gallium zinc oxide (amorphous, 2 Ga per 1 Zn), H atom (neighbours Ga at 1.57 Å (which has 4 O); nearest O at 2.52 and 2.59 Å) at interstitial H (charge -1; as H on metal; nearest metals Ga at 1.6 Å, Ga at 2.5 Å, Ga at 2.9 Å, Ga at 3.0 Å and Ga at 3.2 Å) by HSE06 on r2SCAN geometries (remark: such values missed their lab check, which had only other elements; a learned potential made the glass; usually not the lowest form at this charge) → quadrupole coupling C_Q of ²H 0.069 MHz, field-gradient asymmetry η 0.15
amorphous In-Ga-Zn oxide (In:Ga:Zn = 10:1:1), H atom (neighbours In at 1.89 Å (which has 4 O), In at 2.13 Å (5 O); nearest O at 2.48 and 2.48 Å) at an O vacancy holding one H (charge -1; as H on metal; the missing O was bonded to 3 In and 1 Ga; nearest metals In at 1.8 Å, Ga at 1.9 Å, In at 2.4 Å, In at 2.8 Å and In at 3.4 Å) by r²SCAN (remark: such values missed their lab check, which had only other elements; a learned potential made the glass; it may ionize in a larger cell; metals trap two of the electrons, and in HSE06 such forms are almost never as stable as charge +1) → quadrupole coupling C_Q of ²H 0.033 MHz, field-gradient asymmetry η 0.56
amorphous indium gallium zinc oxide with an atomic ratio of In:Ga:Zn = 3:2:1, H atom (of a hydroxyl; nearest O at 0.990 and 1.90 Å; its O has Ga at 1.95 Å (which has 4 O), In at 2.20 Å (5 O), In at 2.35 Å (6 O)) at interstitial H (charge +1; as a hydroxyl; nearest metals Ga at 2.4 Å, In at 2.5 Å, In at 2.8 Å, In at 2.9 Å and In at 3.0 Å) by LAK on r2SCAN geometries (remark: such values missed their lab check, which had only other elements; a learned potential made the glass) → quadrupole coupling C_Q of ²H 0.223 MHz, field-gradient asymmetry η 0.07
amorphous In-Ga-Zn oxide (In:Ga:Zn = 1:3:6), H atom (neighbours Zn at 1.62 Å (which has 3 O), Zn at 1.83 Å (4 O); nearest O at 2.60 and 2.64 Å) at interstitial H (charge -1; as H on metal; nearest metals Zn at 1.6 Å, Zn at 1.8 Å, Ga at 2.5 Å, Zn at 3.1 Å and Zn at 3.3 Å) by r²SCAN (remark: such values missed their lab check, which had only other elements; a learned potential made the glass; usually not the lowest form at this charge) → quadrupole coupling C_Q of ²H 0.047 MHz, field-gradient asymmetry η 0.76